DFT results

With OFR2, we obtain for Y8Bi2TeS5 in No. 71 a theoretical band gap E_g of 0.0 eV.
Calculations on the (010) surface of Ba2SiO2S2 in No. 11 (film thickness 15.1 Å) with DFT-LDA yield an electron affinity χ of 2.4 eV.
Calculations on the (10-10) surface of Sr6RhSb2 in No. 189 (film thickness 22.5 Å) with r²SCAN yield a mean nearest-neighbor separation of 3.272 Å, a slab thickness between the outermost nuclei of 21.59 Å and a shortest interatomic distance of 3.097 Å.
Calculations on Pt3NiCuAl7 in Amm2 with r²SCAN yield a unit-cell parameter a of 4.104 Å, a length of lattice vector b of 8.233 Å and a lattice constant c of 11.69 Å.